Computed values

Crystal, Case, Theory, Remark, Peak cross-section of the O K-edge absorption (1st of 3 peaks) [Mb], Peak cross-section of the O K-edge absorption (2nd of 3 peaks) [Mb], Peak cross-section of the O K-edge absorption (3rd of 3 peaks) [Mb]
glassy InGaZnO4, "O atom (neighbours Zn at 1.90 Å (which has 3 O), Zn at 2.00 Å (4 O), In at 2.17 Å (5 O); 2.03 Å from the defect) at an O vacancy (charge +2; the missing O was bonded to 1 In and 3 Zn; nearest metals Zn at 2.2 Å, In at 2.2 Å, Zn at 2.4 Å, Zn at 2.5 Å and Zn at 3.3 Å), broadening width 1 eV, energies corrected to reproduce the experimental peak in ZnO", r2SCAN with a full core hole, not checked against measurements; a learned potential made the glass, 1.27, 0.71, 0.38